{"compound": "ZnCuAgSiTe₄", "space_group": "I4̄", "system": "zinc-on-copper antisite", "method": "HSE06 hybrid DFT", "remark": "further charges may be stable", "trap level Et − Ev (0/+) [eV]": 0.97, "trap depth Ec − Et (0/+) [eV]": 0.01}
{"compound": "Zr3SiO8", "space_group": "I-42m", "system": "(101) surface, ending in O over Zr and O, from the bulk band edges", "method": "r2SCAN meta-GGA", "electron affinity (EA) [eV]": 1.93}